The (110) surface plane of Rh4NiIn5 intermetallic (P4/mmm) (8.8 Å film) was studied in HSEsol, where its DOS within ~0.2 eV of EF equals 0.424 states/eV per atom.